NH3* → NH2* + H* on Cp-precovered Mo(321) (2.4 Cp/nm²), surface cell area 1.67 nm² | RPBE//rev-vdW-DF2 (remark: not checked against measurements; the layer rearranges into a lower form than its reference; the layer has a lower arrangement that the search missed) | reaction energy with each species adsorbed separately: -1.38 eV
Si(111)-(2×2) in the adatom/rest-atom reconstruction, adsorbate-free, etch step Br2(g) → 2 Br (each on 1 Si), with the surface's Si-Si and Si-Si and Si-Si parted, and Si-Si formed (Br2 breaking its Br-Br bond), 1.54 nm² surface cell | RPBE//r²SCAN+rVV10 (remark: not checked against measurements) | product energy with respect to the separated reactants: -2.38 eV